Simulation summary

Q: What does HSE06 ΔSCF on r2SCAN+rVV10 geometries give for a surface O atom (bonded to Si, and to Mo of the adsorbate; 0.4 Å below the adsorbate-free surface's top heavy atom) beside the adsorbed product of the step O-Mo(NtBu)2(NMe2)* + O → O-Mo(NtBu)2(NMeCH2)* + OH (earlier: Mo(NtBu)2(NMe2)2 binds at O-H and loses NMe2 as HNMe2) on α-cristobalite SiO2(101) with 4.9 Q³ silanols/nm² (coverage = 0.61/nm2) (remark: its lab check passed, but had no case like this; the product may have lower forms)?
A: The O 1s XPS peak position on a binding-energy scale zeroed at the adsorbate-free surface's vacuum level and calibrated with one measured line is 536.29 eV and the O 1s chemical shift referenced to the substrate's own O 1s line is -1.66 eV.